With PBEsol ΔSCF on r2SCAN geometries, we obtain for a barium-for-hafnium substitution in monoclinic hafnium oxide (space group P2_1/c, monoclinic) (charge -2, atom: Hf with 7 O at 2.01 to 2.36 Å, 3.4 Å from the defect) (remark: such values missed their lab check, which had only other elements; the frozen core may make Hf's shifts 10 to 20% too large) a ΔE_B(Hf 4f) relative to the perfect crystal of -0.62 eV.